Calculated properties

Formula  System  Theory  Remark  Zn 2p3/2 core ionization energy (relative to the vacuum level of the surface with no adsorbate, calibrated using one experimental peak) [eV]
hydroxylated wurtzite ZnO(0001) surface with 5.6 OH per nm² in bridge sites  surface Zn atom (bonded to 4 O; 1.3 Å below the adsorbate-free surface's top heavy atom; one of 2 alike) beside the adsorbed product of the step OH* + H2S → SH* + H2O, areal coverage of 0.92 per square nanometer  PBEsol ΔSCF on r²SCAN+rVV10 geometries  its lab check passed, but had no case like this; the slab has an unscreened polarization field; the slab's own field lowers the top's lines by roughly 0.2 eV against the substrate's; its calibration, in a metal, may not carry over; the product may have lower forms  1024.63